DFT results

At the RPBE//rev-vdW-DF2 level, Ru(10-15) slab with a CH3 adsorbate layer (slab cell with a surface area of 1.35 nm²) shows a mean adsorption energy per adsorbate (negative if bound) (0.7 per nm²) of -2.11 eV, a mean adsorption energy per adsorbate (negative if bound) (3.0 per nm²) of -2.00 eV, a mean adsorption energy per adsorbate (negative if bound) (4.4 per nm²) of -1.80 eV, a mean adsorption energy per adsorbate (negative if bound) (5.9 per nm²) of -1.71 eV, a mean adsorption energy per adsorbate (negative if bound) (7.4 per nm²) of -1.61 eV and a mean adsorption energy per adsorbate (negative if bound) (8.9 per nm²) of -1.46 eV.
According to optB88-vdW//rev-vdW-DF2, CO adlayer on Si-terminated RhSi(011), MnP structure type, axes chosen so that b < a < c (slab cell with a surface area of 1.58 nm²) (remark: not checked against measurements; lies above a mixture of thinner and denser layers in rev-vdW-DF2) has a mean adsorption energy per adsorbate (negative if bound) (7.6 per nm²) of -1.02 eV.
According to r²SCAN+rVV10//rev-vdW-DF2, an adlayer of dmbd on Ru/Si-terminated CsCl-type RuSi(110) (0.97 nm² cell, dmbd: 2,3-dimethylbutadiene) (remark: not checked against measurements; a forced packing, past saturation) has a mean adsorption energy per adsorbate (negative if bound) (4.1 per nm²) of -0.28 eV.
At the rev-vdW-DF2 level, CO-covered Al/Co-terminated CoAl(110) (slab cell with a surface area of 0.91 nm²) (remark: not checked against measurements) shows a mean adsorption energy per adsorbate (negative if bound) (1.1 per nm²) of -2.30 eV, a mean adsorption energy per adsorbate (negative if bound) (6.6 per nm²) of -2.23 eV, a mean adsorption energy per adsorbate (negative if bound) (8.8 per nm²) of -2.10 eV, a mean adsorption energy per adsorbate (negative if bound) (9.9 per nm²) of -1.90 eV, a mean adsorption energy per adsorbate (negative if bound) (11.0 per nm²) of -1.73 eV and a mean adsorption energy per adsorbate (negative if bound) (13.2 per nm²) of -1.47 eV.
At the optB88-vdW//rev-vdW-DF2 level, a cycloocta-1,5-diene adlayer on Rh(111) (1.57 nm² cell, cod: 1,5-cyclooctadiene) (remark: not checked against measurements; a forced packing, past saturation) shows a mean adsorption energy per adsorbate (negative if bound) (3.8 per nm²) of -1.25 eV and a mean adsorption energy per adsorbate (negative if bound) (4.5 per nm²) of -0.22 eV.
According to rev-vdW-DF2, NO-covered Co/Si-terminated CoSi(100) (slab cell with a surface area of 1.17 nm²) (remark: not checked against measurements; a forced packing, past saturation) has a mean adsorption energy per adsorbate (negative if bound) (15.4 per nm²) of -1.22 eV.
At the optB88-vdW//rev-vdW-DF2 level, CH3-covered Si/Ti-terminated Ti5Si3(0001) (slab cell with a surface area of 1.44 nm²) (remark: not checked against measurements; the program warned about an electronic state) shows a mean adsorption energy per adsorbate (negative if bound) (0.7 per nm²) of -3.12 eV.
At the RPBE//rev-vdW-DF2 level, an adlayer of CH3 on Pt(111) (1.29 nm² cell) shows a mean adsorption energy per adsorbate (negative if bound) (10.1 per nm²) of -1.14 eV and a mean adsorption energy per adsorbate (negative if bound) (10.9 per nm²) of -0.97 eV.